monoclinic Sn3Ge5Se5Te3 (Pm), neutral Ge vacancy defect (VGe) (site 2 of 5), 32-atom cell, chemical potentials of the pure elements by r2SCAN+rVV10 (remark: doubtful: it includes the strain energy of another functional's geometry) => defect formation energy 1.23 eV
Ag4SnSe5 (I4/m), neutral Ag-on-Sn antisite, 40-atom cell, from the pure elements by MACE-MPA-0 (machine-learned potential) => defect formation energy 1.30 eV
tetragonal RuSrSi3 (I4mm), neutral Si-on-Ru antisite defect (SiRu), 25-atom cell, chemical potentials of the pure elements by AM05 (remark: doubtful: it includes the strain energy of another functional's geometry) => defect formation energy 0.76 eV
tetragonal RuCaB (P4/nmm), neutral Ru vacancy defect (VRu), 24-atom cell, chemical potentials of the pure elements by rSCAN (remark: doubtful: it includes the strain energy of another functional's geometry) => defect formation energy 2.79 eV
tetragonal Rh2Mg2Sr (P4/mbm), neutral Sr-on-Mg antisite defect (SrMg), 30-atom cell, chemical potentials of the pure elements by rev-vdW-DF2 (remark: doubtful: it includes the strain energy of another functional's geometry) => defect formation energy 1.25 eV
hexagonal Bi2RuSc6 (P-62m), neutral Bi vacancy defect (VBi), 27-atom cell, chemical potentials of the pure elements by BEEF-vdW (remark: doubtful: it includes the strain energy of another functional's geometry) => defect formation energy 2.89 eV
La4GeAsS2 (P2/m), neutral La vacancy (next to 1 As, 2 Ge and 3 S), 32-atom cell, from the pure elements by optPBE-vdW (remark: doubtful: it includes the strain energy of another functional's geometry) => defect formation energy 4.30 eV
orthorhombic ScOF (Fddd), neutral O vacancy defect (VO), 48-atom cell, chemical potentials of the pure elements by SevenNet-l3i5 (machine-learned potential) => defect formation energy 5.48 eV
trigonal NbTaHfN3 (P3m1), neutral O in an interstitial position (O_i), 48-atom cell, chemical potentials of the pure elements by SOGGA (remark: doubtful: it includes the strain energy of another functional's geometry) => defect formation energy 0.41 eV
MgCd2Zn2Se5 (R3m), neutral Cd vacancy (site 1 of 2), 40-atom cell, from the pure elements by r2SCAN+D3(BJ) => defect formation energy 3.57 eV
antiperovskite PdCo3N, neutral N vacancy defect (VN), 40-atom cell, chemical potentials of the pure elements by GGA-PBEsol => defect formation energy 1.00 eV
HfZr4Ag (P4/mmm), neutral C interstitial, 24-atom cell, from the pure elements by LDA (remark: doubtful: it includes the strain energy of another functional's geometry) => defect formation energy -1.89 eV